* orthorhombic Hf2ZrSe (Cmcm): DFT-r2SCAN interband part of Im ε(ω) at a photon energy of 3 eV 16, interband part of Im ε(ω) at a photon energy of 5 eV 9.3
* orthorhombic PdPt2Zn8 (Immm): DFT-r2SCAN CIE L* 86, CIELAB red-green coordinate a* 0.00, CIELAB b* 16, CIELAB chroma C* 16
* trigonal NiCoPuO6 (P-31c): DFT-HSE06 max. abs. magnetic moment per Ni atom (within atomic spheres) 1.70 μB, max. abs. magnetic moment per Pu atom (within atomic spheres) 1.44 μB
* monoclinic CuAu8Zn2 (C2/m): DFT-r2SCAN mean atoms-in-molecules (AIM) basin volume for Cu 11.6 Å3, mean atoms-in-molecules (AIM) basin volume for Au 18.3 Å3, mean atoms-in-molecules (AIM) basin volume for Zn 11.1 Å3
* Sc3Pd2Au2 (C2/m): DFT-r2SCAN optical absorption per unit volume of a small spherical particle in water between 400 and 700 nm 17 μm²/μm³, optical absorption per unit volume of a small spherical particle in water between 700 and 1350 nm 7.2 μm²/μm³
* orthorhombic TiW (Amm2): DFT-r2SCAN optical absorption per unit volume of a small spherical particle in water between 400 and 700 nm 14 μm²/μm³, optical absorption per unit volume of a small spherical particle in water between 700 and 1350 nm 4.5 μm²/μm³
* orthorhombic BaCoN3 (Cmcm): DFT-r2SCAN average Ba Bader charge 1.48 e, average Co Bader charge 0.98 e, average N Bader charge -0.82 e
* Ba3Pt3Zn (Cmcm): DFT-r2SCAN ρλ along the worst axis 46.1 ×10⁻¹⁶ Ω m²
* rhombohedral CuAlP2Se6 (R3): r2SCAN+rVV10 shifted to the HSE06 gap calculated blueshift of the absorption onset from the bandgap 0.10 eV, photon energy hν at the 10 per micron onset of direct absorption 2.94 eV, direct-transition absorption coefficient α(589 nm) 0.00 per μm, η_max of an ideal 0.5 μm thick solar cell (direct transitions only) 14.1 %
* LuCrB4 (Pbam): DFT-r2SCAN Lu-5d N(E_F) per eV per Lu atom 0.063, Lu-4f N(E_F) per eV per Lu atom 0.001, Cr-3d N(E_F) per eV per Cr atom 0.089, B-2p N(E_F) per eV per B atom 0.010
* orthorhombic Ca2NiCu (Amm2): DFT-r2SCAN Ni 3d electron count per atom (filled states) 9.1, occupied Ni 3d band center relative to the Fermi level -1.27 eV, Cu 3d electron count per atom (filled states) 9.8, occupied Cu 3d band center relative to the Fermi level -3.12 eV
* rhombohedral CeZnF6 (R-3): DFT-r2SCAN distance to the convex hull 37 meV per atom, cohesive energy of the solid 4.76 eV/atom, D_calc 4.26 g cm⁻³